r²SCAN gives a chemically disordered alloy of La3Ir0.5Sb0.5O7 in No. 63 an average magnitude of the local Ir spin moment (atomic spheres) of 0.80 μ_B.